DFT results

| compound | symmetry | system | functional | remark | substitution energy E_sub [eV] |
|---|---|---|---|---|---|
| K2Li2RhO4 | C2/m | Se substituting for O (3-fold site), 1 in 16 | HSE06 hybrid DFT | doubtful: it includes the strain energy of another functional's geometry | 2.7 |